DFT results

## C$_2$Mo$_2$Nb (R$\bar{3}$m, rhombohedral)
r²SCAN results
density: 8.548 g/cm^3
nearest-neighbor distance averaged over all atoms: 2.134 Å
a-axis lattice constant: 3.064 Å
c-axis length: 22.14 Å
average nearest-neighbor distance at the 6-coordinate Nb site: 2.228 Å

## Ba$_2$C$_6$FePb (P4/mmm, tetragonal)
GGA-PBEsol results
density: 6.407 g/cm^3
nearest-neighbor distance averaged over all atoms: 2.202 Å
a-axis lattice constant: 4.262 Å
c-axis length: 8.700 Å
mean first-shell distance at the C site: 2.064 Å